Simulation summary

Task: estimate the DFT (r2SCAN) result for Mg4Ir2Au [#139].
Answer: average Bader volume per Mg atom 5.9 Å³, average Bader volume per Ir atom 34.3 Å³ and average Bader volume per Au atom 30.2 Å³

Task: estimate the r2SCAN+rVV10 result for AuAlSe2 [#121].
Answer: average Bader volume per Au atom 27.3 Å³, average Bader volume per Al atom 6.8 Å³ and average Bader volume per Se atom 33.7 Å³